Within LAK, orthorhombic InN4Sc2Y (Pmmm, No. 47) is found to have a mean electron mass of 0.36 m_e.
trigonal AlMo2 (P-3m1, No. 164) was studied in HSE06, where its volume equals 15.1 Å³/atom.
Within LDA, CsIn3Br4 (Cmmm) (on the lattice of TlIn3Br4) is found to have a calculated band gap of 1.44 eV.
Within PBEsol, hexagonal CuLa2Si3 (P-6m2, No. 187) is found to have a resistivity times mean free path, ρλ (along c) of 76.19 10⁻¹⁶ Ω m².